Computed values

We ran PBEsol on ordered GeS₀.₂Te₀.₈ [Cm] (remark: without LO-TO splitting) and found that its highest zone-center phonon is 231 cm⁻¹.
We ran PET-OMAD-S (machine-learned potential) on Sn₂SiGe₃ [Imm2] (remark: without LO-TO splitting) and found that its highest zone-center phonon is 343 cm⁻¹.
We ran PET-OMat-S (machine-learned potential) on Fe₂PtNi intermetallic [Pmmm] (remark: without LO-TO splitting) and found that its highest zone-center phonon is 242 cm⁻¹.
We ran SevenNet-0 (machine-learned potential) on ordered W₀.₅Mo₀.₅Si₂ [C2/m] (remark: without LO-TO splitting) and found that its highest zone-center phonon is 343 cm⁻¹.
We ran PET-OMat-S (machine-learned potential) on ZrTi₂CN₂ [P3m1] (remark: without LO-TO splitting) and found that its highest zone-center phonon is 621 cm⁻¹.
We ran PET-MAD-S 1.6+D3(BJ) (machine-learned potential) on InSbSeTe₂ [R3m] (remark: without LO-TO splitting) and found that its highest zone-center phonon is 188 cm⁻¹.
When P2S3 [P-1] is calculated with PET-MAD-S 1.6+D3(BJ) (machine-learned potential) (remark: without LO-TO splitting), the highest zone-center phonon is 476 cm⁻¹.
We ran PET-OMat-S (machine-learned potential) on ordered Cd₀.₈Hg₀.₂Te [Imm2] (remark: without LO-TO splitting) and found that its highest zone-center phonon is 143 cm⁻¹.
When In₃NPAs [P3m1] is calculated with MACE-MPA-0 (machine-learned potential) (remark: without LO-TO splitting), the highest zone-center phonon is 501 cm⁻¹.
We ran PET-MAD-S 1.6+D3(BJ) (machine-learned potential) on In4Te2SeS [Cm] (remark: without LO-TO splitting) and found that its highest zone-center phonon is 259 cm⁻¹.
We ran PBE on Hf₅NbC₆ (hafnium niobium carbide) [C2/m] (remark: without LO-TO splitting) and found that its highest zone-center phonon is 694 cm⁻¹.
We ran PBEsol on PdAuSn₈ intermetallic [C222] (remark: without LO-TO splitting) and found that its highest zone-center phonon is 158 cm⁻¹.
When Sn₄PbSeTe₄ [I4mm] is calculated with PBE (remark: without LO-TO splitting), the highest zone-center phonon is 135 cm⁻¹.
We ran PBE on La₂ScAlO₆ (lanthanum scandium aluminum oxide) [R-3] (remark: without LO-TO splitting) and found that its highest zone-center phonon is 693 cm⁻¹.
We ran rVV10 on GeBi₂S₂Te₂ [R3m] (remark: without LO-TO splitting) and found that its highest zone-center phonon is 221 cm⁻¹.
When PtNiCuZn intermetallic [Pmm2] is calculated with PET-OMat-S (machine-learned potential) (remark: without LO-TO splitting), the highest zone-center phonon is 226 cm⁻¹.
We ran PET-OMat-S (machine-learned potential) on InGaAlP₃ (indium gallium aluminum phosphide) [P3m1] (remark: without LO-TO splitting) and found that its highest zone-center phonon is 426 cm⁻¹.
We ran PET-OMat-S (machine-learned potential) on HfTa2C3 [Cmcm] (remark: without LO-TO splitting) and found that its highest zone-center phonon is 628 cm⁻¹.
When Bi3SbSe3Te3 [Pm] is calculated with PET-OMAD-S+D3(BJ) (machine-learned potential) (remark: without LO-TO splitting), the highest zone-center phonon is 170 cm⁻¹.
When PdNi2 [C2/c] is calculated with PET-OMat-S (machine-learned potential) (remark: without LO-TO splitting), the highest zone-center phonon is 264 cm⁻¹.
When In2AlP2Sb [Imm2] is calculated with MACE-MPA-0 (machine-learned potential) (remark: without LO-TO splitting), the highest zone-center phonon is 363 cm⁻¹.
We ran PET-OMat-S (machine-learned potential) on CoAg₂Sn₂ intermetallic [P-6m2] (remark: without LO-TO splitting) and found that its highest zone-center phonon is 204 cm⁻¹.
We ran PET-OMat-S (machine-learned potential) on Ir2Co3 [Immm] (remark: without LO-TO splitting) and found that its highest zone-center phonon is 241 cm⁻¹.
When BiTlSeTe [R3m] is calculated with PET-OMAD-S (machine-learned potential) (remark: without LO-TO splitting), the highest zone-center phonon is 126 cm⁻¹.